First-principles data

Task: estimate the transition-state theory on r2SCAN+rVV10 result for the reaction [C6H5O]* + MoO2Cl2 → Cl* + [C6H5O]MoO2Cl* at a full inhibitor layer of phenol (bound by phenol → C6H5O* + ½ H2; 2.6 per nm²) on bare Mo(110) surface (in-plane cell area 1.54 nm², pressure of the gas 10 Pa) (remark: not checked against measurements; from a constrained structure, not a true saddle; the top may be a constrained point on the way into the layer; with estimated vibrations).
Answer: log10 of the prefactor of the reaction from the adsorbed state in s⁻¹ at 400 °C 13.2 and decadic logarithm of the rate coefficient in s⁻¹ for reaction out of the adsorbed state at 400 °C 3.3

Task: estimate the RPBE//r2SCAN+rVV10 result for the reaction Si* + F* + HCl(g) → SiCl* + HF(g) at a top Si atom (originally bonded to 3 N and 1 F) on β-Si3N4(0001) with F and NH coverages of 6.0 and 6.0 nm⁻², respectively (1.50 nm² slab cell) (remark: not checked against measurements).
Answer: reaction energy of the ligand's uptake 0.70 eV

Task: estimate the DFT (r2SCAN) result for cleavage through a sheet of interstitial H in the (111) plane of Si (space group Fd-3m) (15.61 H per nm² or 2 per primitive cell of the plane, neutral cell, cut between atomic planes 2.36 Å apart, with H in the crystal before cleaving) (remark: the guests by themselves already part the crystal; on a k-mesh that may miss the band edges).
Answer: theoretical energy gap Eg with any defect-induced states included 1.05 eV

Q: What does optB88-vdW//rev-vdW-DF2 give for the reaction TiCl2* → TiCl* + Cl* on Si-terminated C54-TiSi2(111) (remark: this method puts whole depositions too far uphill)?
A: The reaction energy with each species adsorbed separately is 0.18 eV.

Q: What does r2SCAN+rVV10 give for Hf0.5Zr0.5O2 (polar orthorhombic Pca2₁) doped with Gd on 6.25% of the cation sublattice and charge-balanced by vacancies on 1.56% of O sites ((111) film, biaxial strain ε = +3%, one quasi-random cation arrangement in a Hf15Zr15Gd2O63 cell)?
A: The crystal density is 7.949 g/cc and the effective polar optical phonon frequency is 252 cm-1.

Task: estimate the B3LYP-D4/C-PCM with no outer waters result for aqueous [Ru(NH3)5(OH)]⁺ (octahedral, singlet).
Answer: highest harmonic frequency 3786 cm-1

Q: What does DFT (PBEsol) give for 6-atom Ni cluster supported on α-cristobalite SiO2(101) with a single-silanol density of 4.9 nm⁻² (lowest-energy structure found, unreacted with the surface) (remark: the same calculation in r2SCAN+rVV10 missed its lab check; may include a change of the surface itself; rests on an intact structure that is metastable against reacting with the surface; the program warned about an electronic state)?
A: The binding energy per atom relative to isolated adatoms (positive = bound) is 1.20 eV, the single-atom removal energy, referenced to an isolated adatom on the surface is 1.74 eV, the energy per atom above the bulk-metal reference is 2.24 eV, the per-atom atomization energy of the supported cluster, to free atoms and the bare surface is 3.22 eV, the fragmentation energy into adsorbed clusters of 4 and 2 atoms is 2.87 eV and the fragmentation energy into adsorbed clusters of 3 and 3 atoms is 3.06 eV.

Task: estimate the LAK + Boltzmann transport with a constant mean free path result for Nb2La3N6 (space group I4/mmm, tetragonal) (cell and coordinates from the r²SCAN meta-GGA) (remark: the same calculation in r2SCAN missed its lab check; so anisotropic that a polycrystal's value can lie far from the mean; numerically unsure, as it hardly conducts in one direction).
Answer: normal Hall coefficient at 295 K (low field along a, negative for n-type conduction) -18.8 ×10⁻¹⁰ m³/C, 295 K low-field ordinary Hall coefficient (B along c, electrons negative, holes positive) -10.5 ×10⁻¹⁰ m³/C and ordinary Hall coefficient R0 in the weak-field limit at 295 K, averaged over directions (negative for electron-like carriers) -16.0 ×10⁻¹⁰ m³/C

Q: What does RPBE//r2SCAN+rVV10 give for the reaction 1/2 F2(g) → F(surface) on RuAl(110) slab, initially bare, with F surface coverage of 23.9 atoms per square nanometre (1.00 nm² slab cell) (remark: r2SCAN+rVV10 missed its lab check; a rebuilt layer, which a real surface needn't reach; r2SCAN+rVV10's magnetism here may be an artefact)?
A: The cumulative average reaction energy up to this coverage, starting from zero is -3.66 eV and the interval-averaged reaction energy (coverage from 16.0/nm² to the current coverage) is -3.52 eV.

Task: estimate the r2SCAN+rVV10 result for a Pca2_1 HfO2 (001) slab in vacuum (12 cation layers) (1 O²⁻ relocated to the positive face from the negative face for every 52 Å², 1 by 2 surface cell, polar direction parallel to c) (remark: not checked against measurements; rough, as the bare film leaves this phase).
Answer: total-energy difference from the pristine slab per charge pair introduced at the surfaces (negative = stabilizing) 1.393 eV

Task: estimate the r2SCAN+rVV10 result for one Ne atom in vitreous HfSiO4 (at the bottleneck of one simulation cell, within a ring of 4 Hf, 2 Si and 6 O, centered 1.99 Å from the nearest atom of the unperturbed glass, shortest contact Ne···O 2.41 Å) (remark: a learned potential made the glass).
Answer: hopping distance for the barrier crossing 2.9 Å, Δr_max of the glass atoms (initial to final state of the jump) 0.3 Å, saddle-point energy of that single hop relative to its higher-energy endpoint (lower-precision settings) 0.14 eV and migration energy Em for that individual jump from its deeper side, computed with coarser settings 0.40 eV

Task: estimate the PBEsol + transition-state theory with r2SCAN vibrations result for substitutional Si on the Ca sublattice paired with a single Ca vacancy in CaSi2 (space group R-3m, rhombohedral) (remark: the same calculation in r2SCAN missed its lab check on diffusion in compounds; a lower path may exist).
Answer: log10 of the defect diffusivity in the basal plane in cm²/s at 300 °C -9.3

Task: estimate the PBEsol ΔSCF on HSE06 geometries result for an O atom (bonded to 2 Si at 1.65 to 1.66 Å with an angle of 148°; 1.7 Å from the defect's centre; 0.1 Å into the Si0.75Ge0.25 from the Si0.75Ge0.25/SiO2 interface at the channel's upper face) at a Si dangling bond (backed by one Ge, one O and one Si) (charge 0; spin moment 1 μB; 0.6 Å into the Si0.75Ge0.25 from the Si0.75Ge0.25/SiO2 interface at the channel's upper face) in a stack of HfO2/SiO2 dielectric stack on the (001) surface of Si0.75Ge0.25 constrained in plane to the Si lattice constant (remark: atoms' shifts narrowly missed their lab check; one small model of the interface; the alloy is an ordered stand-in; the mean of any spin-split line; includes this model's interface dipole).
Answer: shift in the oxygen 1s binding energy from its average in the interior of the amorphous SiO2 on the channel's upper face in the structure without the defect -1.14 eV

Q: What does DD-PBE0 on HSE06 geometries give for the N_i defect in 4H-SiC (space group P6_3mc, hexagonal) (4H polytype, charge +2, spin 1/2, about Cs symmetry, nucleus: Si with 4 C at 1.84 to 1.90 Å, 2.65 Å from the atom with the most spin)?
A: The spin-up minus spin-down electron count in the atom's Voronoi cell is 0.057 electrons.

Task: estimate the DFT (r2SCAN) result for an In atom (with a share of the trapped electrons; neighbours O at 2.08, 2.12 and 2.22 Å; nearest metal In at 2.79 Å; 1.71 Å from the defect) at an O vacancy (charge 0; the missing O was bonded to 3 In and 1 Ga; nearest metals In at 1.7 Å, In at 2.0 Å, Ga at 2.2 Å, In at 2.7 Å and Ga at 3.3 Å) in amorphous In-Ga oxide (In:Ga = 2:1) (remark: such values missed their lab check, which had only other elements; a learned potential made the glass; includes a lasting rearrangement of the glass; the sign means little, as η is near 1).
Answer: C_Q (e²qQ/h) of ¹¹⁵In 296 MHz and EFG asymmetry parameter η 0.86

Task: estimate the RPBE-D3//r2SCAN+rVV10 result for acetic acid adsorbed on hydroxylated bixbyite In2O3(111), with 3.4 bridging OH per nm² (coverage 0.56 per nm², reacted: split into C2H3O2 (on In) and H (on O), 1 O-H bond opened) (remark: not checked against measurements; other products may be lower).
Answer: reactive adsorption energy relative to the gas-phase molecule (negative = exothermic) -1.32 eV